DFT results

- RbNbS3 [Cmc21]: r2SCAN+rVV10 4p orbital population per Rb atom (occupied states) 6.0, rubidium 4p band centre (filled states only, valence band top at zero) -10.13 eV, 4d orbital population per Nb atom (occupied states) 3.8, 3p orbital population per S atom (occupied states) 4.6, sulfur 3p band centre (filled states only, valence band top at zero) -2.17 eV
- Mg14BiSb [P-6m2]: r2SCAN 5p orbital population per Sb atom (occupied states) 4.7, mean energy of the filled antimony 5p states measured from the Fermi level -3.43 eV